Calculated properties

According to r2SCAN+rVV10, the reaction O-VOCl2* + H → O-VOCl* + HCl (ligand's removal by a hydrogen atom; following O-H* + VOCl3 → O-VOCl2* + HCl; the grafted V is bonded to one O of the surface) on α-cristobalite SiO2(101) terminated by 4.9 non-geminal single silanol groups per nm² (lateral cell area of 1.63 nm²) has a Bader net atomic charge on the reacting V atom, transition state of 2.12 e, a Bader net atomic charge on the reacting Cl atom, transition state of -0.45 e and a Bader net atomic charge on the reacting H atom, transition state of 0.02 e.